{"compound": "Ni3Si", "space_group": "I4/mmm", "system": "(100) surface, 5.2 Å film", "observed": "bulk Ni3Si (Pm-3m): band gap = 0 eV (metallic, no gap)", "method": "LDA", "calculated bandgap [eV]": 0.0}
{"compound": "trigonal Hg2ZnSTe2", "space_group": "P3m1", "system": "Li_Hg defect (next to 4 Te), sublattice concentration 1/8", "method": "TPSSh", "remark": "doubtful: the k-mesh, or the interpolation on it, may be too coarse", "total magnetic moment per cell [μ_B]": 0.000, "maximum atom-resolved spin moment [μ_B]": 0.000}